Calculated properties

formula  system  method  energy relative to the R3m phase [meV per atom]
moissanite-6H (SiC)  P63mc (form 1) before relaxation  DFT-r2SCAN  -0.35